First-principles data

1. C10H18CoN2O8 (P21/c): r2SCAN+rVV10 effective density of valence states at 300 K 6.6e+20 per cm³, distance to the next valence band of its spin 0.00 eV, distance to the valence top of the other spin 0.25 eV